Simulation summary

Task: estimate the r2SCAN+rVV10 result for a free-standing (110) slab of tetragonal (P42/nmc) ZrO$_{2}$ with 6 cation layers (3.6 × 3.6 × 5.2 Å cell setting, +1.5% equibiaxial strain, adsorbate-free, no symmetry breaking allowed) (remark: not checked against measurements; keeps its phase only while its symmetry is held).
Answer: effective coordination number in cation layer 1 (counted from the surface, mean of both faces) 4.9, effective coordination number in cation layer 2 (counted from the surface, mean of both faces) 6.1 and effective coordination number in cation layer 3 (counted from the surface, mean of both faces) 6.1

Q: What does r2SCAN+rVV10 give for a free-standing (112) film of 8 cation layers cut from tetragonal (P42/nmc) Hf0.5Zr0.5O2 (indexed on a 3.6 × 3.6 × 5.2 Å cell, Hf and Zr in alternate planes, with 1 × (O replaced by 2 F) on each face per 37 Å² cell) (remark: not checked against measurements; the film left that phase as it relaxed, and what it became depends on the search)?
A: The effective coordination number in cation layer 1 (counted from the surface, mean of both faces) is 5.8, the effective coordination number in cation layer 2 (counted from the surface, mean of both faces) is 6.5, the effective coordination number in cation layer 3 (counted from the surface, mean of both faces) is 6.8 and the effective coordination number in cation layer 4 (counted from the surface, mean of both faces) is 6.7.

Q: What does r2SCAN+rVV10 give for a vacuum-separated HfO$_{2}$ (111) slab containing 5 cation layers and constructed from the monoclinic structure (space group P21/c) (4 O removed per 49 Å² of each surface, with 2 F added in place of each) (remark: not checked against measurements)?
A: The effective coordination number in cation layer 1 (counted from the surface, mean of both faces) is 6.3, the effective coordination number in cation layer 2 (counted from the surface, mean of both faces) is 6.7 and the effective coordination number in cation layer 3 (counted from the surface, mean of both faces) is 6.7.